First-principles data

HSE06 run on ScHfPt4Si2 (space group Amm2, no. 38), Ge_Si defect (next to 3 Hf and 6 Pt), Ge doping level: 12.5% finished: density of states within about 0.4 eV of the Fermi energy = 0.236 states/eV per atom
PBEsol+SOC run on thortveitite (Sc2Si2O7), Gd_Sc defect, 1/8 substitution finished: total spin moment m_s of the cell = 6.955 μB, highest spin moment of any atom = 6.742 μB, largest single-atom μ_orb (magnitude) = 0.015 μB
optB88-vdW run on Zr2InAl (space group I4/mmm) (remark: doubtful: it includes the strain energy of another functional's geometry) finished: enthalpy of formation = -0.4 eV/atom
r²SCAN+rVV10 run on Mo2VO6 (space group P42/mnm, no. 136), neutral Vac_Mo defect, supercell of 36 atoms finished: density of states within about 0.4 eV of the Fermi energy = 0.296 states/eV per atom, spin polarisation near the Fermi level = 28.16 %, total spin moment m_s of the cell = 4.862 μB, highest spin moment of any atom = 1.294 μB
r2SCAN run on Pd3AgCu2 (space group P-3m1, no. 164), neutral V_Ag defect, 54-atom cell, chemical potentials of the pure elements finished: formation energy E_f = 0.8 eV
HSE06 run on Sc2AgGa2 (1 0 0) (space group P4/mbm, no. 127), t_film = 10.1 Å finished: electron work function = 3.7 eV
r²SCAN+SOC run on Ba2Pt (11-20) (space group R-3m, no. 166), t_film = 11.3 Å finished: density of states within about 0.2 eV of the Fermi energy = 0.654 states/eV per atom
AM05 run on FePdAl2 (1 1 0) (space group P4/mmm, no. 123), t_film = 6.2 Å (remark: doubtful: it includes the strain energy of another functional's geometry) finished: surface energy γ = 2.2 J/m^2
MACE-MPA-0 (machine-learned potential) run on Lu6Zn5Si (space group Cmmm, no. 65) finished: Debye temperature derived from elastic moduli = 213.3 K
r²SCAN+SOC run on TiTa4W5 (space group P4/mmm), (110) surface, 6.8 Å film finished: density of states within about 0.2 eV of the Fermi energy = 0.979 states/eV per atom
LDA run on Ni3Fe (space group P63/mmc, no. 194) (remark: doubtful: it includes the strain energy of another functional's geometry) finished: enthalpy of formation = -0.1 eV/atom
HSE06 run on Sr2IrPt3Al4 (space group C222), Fe substituting for Pt (4-fold site), 1 in 9 finished: substitutional energy = 2.9 eV